Calculated properties

the AlH[CH3C(NCH3)2] adsorbate on the (111) facet of Rh (Me-amd: N,N'-dimethylacetamidinate) was studied in r2SCAN+rVV10//rev-vdW-DF2 (remark: the same calculation in rev-vdW-DF2 missed its lab check; the slab's lower magnetic state isn't used), where its formation energy (against Al(s), CH4(g), NH3(g) and H2(g)) equals 1.09 eV.

The reaction Ge2H6 → GeH3* + GeH3* on clean p(2×2)-reconstructed Si(100) surface with asymmetric dimers (slab cell with a surface area of 1.18 nm²) was studied in HSE06-D3(BJ)//r2SCAN+rVV10 (remark: r2SCAN+rVV10 missed its lab check on barriers; a lower path may exist), where its activation barrier (from the adsorbed state) equals 0.79 eV and its transition-state energy (relative to the separated reactants) equals -0.13 eV.

the gas-phase dissociative ionization e⁻ + BH(NMe2) → B(NMe2)⁺ + H + 2 e⁻ was studied in CCSD(T)//ωB97X-D3(BJ) (remark: not checked against measurements), where its thermochemical threshold energy at 0 K equals 11.33 eV.

The reaction O-Hf(NEtMe)3* + H2O → O-Hf(NEtMe)2(OH)* + HNEtMe (co-reactant's ligand exchange; following O-H* + Hf(NEtMe)4 → O-Hf(NEtMe)3* + HNEtMe; the grafted Hf is bonded to one O and one OH of the surface) on amorphous Ta2O5 with 4.7 OH per nm² (1.27 nm² cell) was studied in r2SCAN+rVV10 (remark: one patch of a glass that a learned potential made), where its Bader charge of the reacting Hf atom at the transition state equals 2.60 e, its Bader charge of the reacting N atom at the transition state equals -1.22 e, its Bader charge of the reacting O atom at the transition state equals -1.26 e and its Bader charge of the reacting H atom at the transition state equals 0.57 e.

Within transition-state theory on rev-vdW-DF2//r2SCAN+rVV10, the reaction Ru(tmm)(CO)3 → Ru(tmm)(CO)2* + CO* (Ru(tmm)(CO)3 = tricarbonyl(trimethylenemethane)ruthenium) at a full inhibitor layer of trimethoxy(propyl)silane (bound by Si(nPr)(OMe)3 → SiC6H15O3* + ½ H2; 1.9 per nm²), less one molecule per cell, on bare Ru(0001) (1.57 nm² cell, gas at 10 Pa) (remark: not checked against measurements; other bonds change too; with estimated vibrations) is found to have a log10 of the net rate per site in s⁻¹, ignoring competing reactions (150 °C) of 4.2, a log10 of the net rate per site in s⁻¹, ignoring competing reactions (250 °C) of 4.2 and a log10 of the net rate per site in s⁻¹, ignoring competing reactions (350 °C) of 4.1.

Within rev-vdW-DF2, H loss from SiH3N(C(CH3)(NCH(CH3)2))(CH(CH3)2)* to give SiH2N(C(CH3)(NCH(CH3)2))(CH(CH3)2)* and H* on Ni-terminated δ-Ni2Si(100) (cell with b < a < c) (remark: this method missed its lab check; it probably has a faster way to split; the top lies below the separated reactants or products) is found to have an activation barrier from the adsorbed reactant of -0.02 eV and an energy of the transition state relative to the gas-phase reactant of -2.79 eV.

Within ωB97M-V//r2SCAN+rVV10, acetylacetone (enol) adsorbed on hydroxylated monoclinic HfO2(001), with 7.6 bridging OH per nm² (coverage 0.95 per nm², intact) (remark: not checked against measurements; at best metastable, as a reacted form is lower in r2SCAN+rVV10) is found to have an adsorption energy (negative if bound) of -1.25 eV.

Within harmonic transition-state theory on rev-vdW-DF2, the CHCHCHCHCH + O → CHCHCCHCH + OH reaction with all species adsorbed on Ni(111) (remark: this method missed its lab check on barriers) is found to have a log10 of the forward rate constant in s⁻¹ (200 °C, per site at unit coverages) of 2.1, a log10 of the forward rate constant in s⁻¹ (300 °C, per site at unit coverages) of 4.0, a log10 of the forward rate constant in s⁻¹ (400 °C, per site at unit coverages) of 5.4 and a log10 of the backward rate constant in s⁻¹ (300 °C, per site at unit coverages) of 3.7.

Co on Mg's site in MgO (space group Fm-3m) (charge +1, no free-carrier scattering, 1e20 defects/cm³) was studied in HSE06 (partly with r2SCAN force constants) + T-matrix and Boltzmann transport (remark: the same calculation in r2SCAN missed its lab check on dopants that give free carriers; the defect's scattering is probably a little low), where its mean phonon-defect scattering rate (2 THz) equals 0.19 ns⁻¹, its mean phonon-defect scattering rate (3 THz) equals 1.1 ns⁻¹, its mean phonon-defect scattering rate (4 THz) equals 4.7 ns⁻¹, its mean phonon-defect scattering rate (6 THz) equals 49 ns⁻¹, its mean phonon-defect scattering rate (8 THz) equals 77 ns⁻¹ and its mean phonon-defect scattering rate (12 THz) equals 86 ns⁻¹.

A freestanding (100) thin film (t = 1.16 nm) of Ir (space group Fm-3m) (thickness: 6 atomic layers, adsorbate: O (ordered, top side only), coverage: 6.7 atoms/nm²) was studied in r2SCAN, where its relaxed interlayer spacing (layers 1 and 2 from the top) equals 1.899 Å, its relaxed interlayer spacing (layers 2 and 3 from the top) equals 1.923 Å and its relaxed interlayer spacing (layers 3 and 4 from the top) equals 1.936 Å.

HfF4 adsorbed on α-cristobalite SiO2(101) with 4.9 single silanols per nm² (coverage 0.61 per nm², intact) was studied in RPBE-D3//r2SCAN+rVV10 (remark: the same calculation in r2SCAN+rVV10 missed its lab check), where its adsorption energy (negative if bound) equals -1.03 eV.

Within B2GP-PLYP-D3(BJ)//ωB97X-D3(BJ), the gas-phase dissociative electron attachment e⁻ + SnCl(NMe2)2 → Sn(NMe2)2⁻ + Cl (remark: not checked against measurements) is found to have a thermochemical threshold energy at 0 K of 1.81 eV.

Nb5Pd4P4 (space group I4/m) (r2SCAN-optimized geometry) was studied in HSE06 + Boltzmann transport with a constant mean free path (remark: not checked against measurements), where its transverse orbital magnetoresistance Δρ/ρ (averaged over three axes, with field times mean free path at 100 T nm) equals 2.3 %, its transverse orbital magnetoresistance Δρ/ρ (averaged over three axes, with field times mean free path at 1000 T nm) equals 65 %, its longitudinal orbital magnetoresistance Δρ/ρ (averaged over three axes, with field times mean free path at 100 T nm) equals 1.0 % and its longitudinal orbital magnetoresistance Δρ/ρ (averaged over three axes, with field times mean free path at 1000 T nm) equals 22 %.

a single Mo adatom on one layer of pseudomorphic W on Mo(110) was studied in transition-state theory on r2SCAN+rVV10 (remark: not checked against measurements; the added element's arrangement is assumed), where its rate per path of hopping in the easiest direction (25 °C) equals 0.18 s⁻¹, its rate per path of hopping in the easiest direction (100 °C) equals 75 s⁻¹, its rate per path of hopping in the easiest direction (250 °C) equals 73000 s⁻¹ and its rate per path of hopping in the easiest direction (400 °C) equals 3.3e+06 s⁻¹.

the pyridine-loss channel leading to InH3⁻ in gas-phase DEA to InH3·py (py: pyridine) was studied in CCSD(T)//ωB97X-D3(BJ) (remark: not checked against measurements), where its thermochemical threshold energy at 0 K equals 0.31 eV.

Within r2SCAN, an O atom (bonded to 1 In and 3 Zn; 3.35 Å from the defect) at interstitial H (charge +1; as a hydroxyl; nearest metals Zn at 2.3 Å, Zn at 2.6 Å, Zn at 2.6 Å, Zn at 2.7 Å and Ga at 2.8 Å) in amorphous InGaZnO4 (remark: such values missed their lab check; a learned potential made the glass) is found to have a quadrupole coupling C_Q of ¹⁷O of 3.48 MHz and a field-gradient asymmetry η of 0.85.

The mean line of the regular Ga atoms inside the GaN in a stack of pseudomorphic Al0.25Ga0.75N/GaN(0001) was studied in PBEsol ΔSCF on HSE06 geometries (remark: one small model of the interface; the alloy is an ordered stand-in), where its difference of the Ga 2p binding energy from that of gaseous GaCl3 (the solid's counted from the valence band maximum of GaN, and the gas's from the vacuum level) equals -10.24 eV.

Within ωB97M-V/SMD//B3LYP-D4, the aqueous cleavage of the Si-C bond of Si(OH)3-CH2SiH3 (a cluster model of SiC or SiCO) by OH⁻ with N(CH3)4⁺ (3 further explicit waters, etchant at 1 mol/L, its parts already together, associative path) (remark: this method missed its lab check; the change with temperature is unreliable) is found to have a Gibbs energy barrier at 80 °C (largest rise from the reactants or any minimum reached first) of 105.0 kJ/mol and a log10 of the Eyring rate per bond in s⁻¹ (80 °C, 1 mol/L of preassociated etchant) of -2.7.

Within r2SCAN+rVV10//rev-vdW-DF2, TaF5 adsorbed on the (110) facet of Al3Ta with Al as the terminating layer (remark: the same calculation in rev-vdW-DF2 missed its lab check) is found to have an adsorption energy (negative if bound) of -2.57 eV and a formation energy (against Ta(s), HF(g) and H2(g)) of -8.19 eV.

antipolar orthorhombic HfO2 (space group Pbca) with substitutional scandium at 6.25% of cation sites, charge-compensating vacancies at 1.56% of O sites and uncompensated vacancies at another 3.12% of O sites (0 GPa, Hf30Sc2O61 quasirandom supercell, single configuration) was studied in r2SCAN+rVV10 (remark: not checked against measurements), where its shortest edge of the pseudocubic cell equals 4.990 Å, its middle edge of the pseudocubic cell equals 5.039 Å and its longest edge of the pseudocubic cell equals 5.208 Å.

A Zn atom (bonded to 4 O at 1.96 to 2.06 Å) in amorphous In-Ga-Zn oxide (In:Ga:Zn = 2:2:1) (defect-free, quenched sample 2) was studied in HSE06 on r2SCAN geometries (remark: such values missed their lab check; a learned potential made the glass), where its quadrupole coupling C_Q of ⁶⁷Zn equals 13.5 MHz.

Within RPBE//r2SCAN+rVV10, the removal of one surface atom as TiO(g) on originally bare TiN(100) in which 2.8 N per nm² were replaced by 2 O apiece (A = 0.71 nm² per surface cell) (remark: not checked against measurements; a rebuilt layer, which a real surface needn't reach; an upper bound) is found to have a removal energy (at the easiest site found, with any ligands taken from the surface) of 5.21 eV.

the gas-phase dissociative ionization e⁻ + SiH2ClI → SiHClI + H⁺ + 2 e⁻ was studied in ωB97M-V//ωB97X-D3(BJ) (remark: not checked against measurements), where its thermochemical threshold energy at 0 K equals 17.25 eV.

Within r2SCAN-D4//ωB97X-D3(BJ), the dissociative attachment process e + FeBr2 → Br⁻ + FeBr in the gas phase (remark: not checked against measurements; a ground state's spin is unsure) is found to have a thermochemical threshold energy at 0 K of 0.82 eV.